DFT results

r²SCAN+rVV10 gives MoNi₆Al (P4/mmm) a density of states within about 0.2 eV of the Fermi level of 0.748 states/eV per atom.
PET-OMAD-S (machine-learned potential) gives CsHF (C2/m) (-0.75% uniaxial strain along [100]) an energy relative to the unstrained cell of 0.150 meV/atom and a uniaxial stress, positive in tension of -0.296 GPa.